r²SCAN + a Boltzmann size-effect model run on Cu2HfIn in Fm-3m, averaged over orientations, single crystal with fully diffuse surfaces (remark: not checked against measurements; its bulk resistivity comes from a calculation that missed its lab check) finished: ρ_film (5 nm, 295 K) = 25.0 micro-ohm cm, ρ_film (10 nm, 295 K) = 18.9 micro-ohm cm, ρ_film (20 nm, 295 K) = 15.7 micro-ohm cm, ρ_film (50 nm, 295 K) = 13.9 micro-ohm cm
RPBE run on the (11-24)[1-100] symmetric tilt grain boundary in hcp Zr (remark: not checked against measurements; a lower structure may exist; the work of separation may be too high; may not be converged; may depend on the cell's size; the boundary is a wide layer) finished: W_sep = 2.85 J/m^2
r2SCAN meta-GGA run on fcc Rh(111) with one adsorbed S atom per cell, 100 Å² surface cell finished: mean Rh-S bond length between added atoms and substrate = 2.24 angstrom
scalar-relativistic CCSD(T) run on isolated neutral Ba–Pt atom pair, lowest electronic state found, head-on collision, by centre-of-mass energy (remark: not checked against measurements) finished: distance of closest approach at 300 eV = 1.029 angstrom, distance of closest approach at 3000 eV = 0.572 angstrom
RPBE run on α-titanium in P6_3/mmc, diffusion of the Al(Ti)-V(Ti) complex, path: the lowest for long-range travel within one plane (remark: a rival form or path lies close; the same calculation in PBEsol missed its lab check) finished: volume of migration, defined as +∂Em/∂p = 1.7 Å³, ∂Em/∂ε_biax in the (001) plane, tensile strain positive = -48 meV/%, minimum strain derivative of the migration barrier over orientations, uniaxial stress along [100] (tensile strain positive) = -58 meV/%, upper limit over orientations of the slope of hopping barrier versus tensile strain, uniaxial loading along [100] = 73 meV/%
r²SCAN+rVV10 run on bare Ru(0001), reaction [C2H3O2]* + MoO2Cl2 → Cl* + [C2H3O2]MoO2Cl* at a full inhibitor layer of acetic acid (bound by AcOH → C2H3O2* + ½ H2; 7.6 per nm²), 1.57 nm² cell (remark: not checked against measurements) finished: adsorbed-product state energy with respect to the isolated reactants = 0.27 eV
HSE06-D3(BJ)//r²SCAN+rVV10 run on otherwise H-terminated Ge(001)-(2×1), reaction AsH3(g) → AsH2* + H* (dissociative adsorption) at the two atoms of one dimer (bare Ge and bare Ge), 2.56 nm² cell (remark: r2SCAN+rVV10 missed its lab check on barriers) finished: Ea from the adsorbed state = 0.70 eV, ΔETS with reactants at infinite separation as reference = -0.20 eV, reverse activation energy = 1.81 eV
HISS run on substitutional N on the O site in amorphous Ga-Zn-O (Ga:Zn = 5:1), at an O site originally bonded to Ga at 1.84 Å, Ga at 1.92 Å, Ga at 1.96 Å (remark: a learned potential made the glass; not checked against measurements, and a related check on crystals missed; a single hole may be bound too weakly; one site in one model) finished: Ec − ε(1+/0) = 2.49 eV, Ec − ε(0/1−) = 1.60 eV, ε(1+/0) − Ev = 2.15 eV, ε(0/1−) − Ev = 3.03 eV
HSE06 hybrid DFT run on quartz (silica) in P3_221, carbon substitutional on oxygen adjacent to a carbon substitutional on oxygen, charge +1, spin 1/2, about C1 symmetry, nucleus: Si with 3 O at 1.60 to 1.61 Å and 1 C at 1.87 Å, 1.87 Å from the atom with the most spin (remark: this charge is never the stable one; the isotropic part lacks core polarization) finished: weakest principal silicon-29 hyperfine coupling = -32.8 MHz, ²⁹Si A-tensor principal component of second-largest magnitude = -33.5 MHz, largest-magnitude principal component of A(²⁹Si) = -48.6 MHz
transition-state theory on PBEsol with r²SCAN+rVV10's prefactor run on isolated Mo adatom on Mo(110) with 0.25 ML of Pd substituted into the surface layer (remark: not checked against measurements; the added element's arrangement is assumed; the prefactor is assumed, and may be tenfold off) finished: rate per path of the adatom exchange mechanism with a surface-layer atom at 25 °C = 3.6e-05 s⁻¹, rate per path of the adatom exchange mechanism with a surface-layer atom at 100 °C = 0.092 s⁻¹, rate per path of the adatom exchange mechanism with a surface-layer atom at 250 °C = 720 s⁻¹, rate per path of the adatom exchange mechanism with a surface-layer atom at 400 °C = 100000 s⁻¹
RPBE//rev-vdW-DF2 run on the reaction CFO* → CF* + O* on Co(0001) (remark: not checked against measurements) finished: surface reaction energy ΔE, each adsorbate in its own cell = -0.32 eV
rev-vdW-DF2 run on NH2CH2CH2NH2 adsorbate on the Al/Ni-terminated NiAl(110) facet (remark: this method missed its lab check on binding energies) finished: Gibbs free energy change on adsorption (harmonic) at 200 °C and 10 Pa = -0.12 eV, Gibbs free energy change on adsorption (harmonic) at 300 °C and 10 Pa = 0.16 eV, Gibbs free energy change on adsorption (harmonic) at 400 °C and 10 Pa = 0.44 eV
RPBE//rev-vdW-DF2 run on bond scission of adsorbed SiHCH2CHCH2 that gives CH2CHCH2* and SiH* on the Si-terminated (111) surface of CoSi2 (remark: not checked against measurements) finished: surface reaction energy ΔE, each adsorbate in its own cell = -0.22 eV
r²SCAN+rVV10 run on Al_3/WC(0001)-W (clean surface, W-terminated), lowest form found, unreacted with the surface (remark: this method missed its lab check) finished: energy gain per atom on clustering of isolated adatoms (positive if clustering is favourable) = 0.88 eV, ΔE for detaching one adatom to infinite separation on the surface = 1.63 eV, E_form per atom (vs. bulk metal) = -0.54 eV, cohesive energy per atom of the adsorbed cluster, including its bonding to the surface, vs. free atoms (positive = bound) = 4.28 eV
LAK on r²SCAN geometries run on low-density amorphous InGaZnO4 (5.53 g/cm³), Zn atom (bonded to 4 O at 1.88 to 2.02 Å), defect-free, quenched sample 4 (remark: such values missed their lab check; a learned potential made the glass) finished: ⁶⁷Zn NMR quadrupolar coupling parameter C_Q = -19.5 MHz
PBEsol ΔSCF on r²SCAN+rVV10 geometries run on hydroxylated monoclinic HfO2(-111), with 2.3 terminal OH and 2.3 bridging OH per nm², N atom (in C4H12HfN2; bonded to 2 C and Hf, and to Hf of the surface) of the adsorbed product of the step O-H* + O-Hf(NMe2)3* → (O)2Hf(NMe2)2* + HNMe2 (earlier: Hf(NMe2)4 binds at O-H and loses NMe2 as HNMe2), coverage 0.76 per nm² (remark: its lab check passed, but had no case like this; the product may have lower forms) finished: N 1s binding energy (referenced to the vacuum level of the adsorbate-free surface, calibrated to one measured line) = 403.22 eV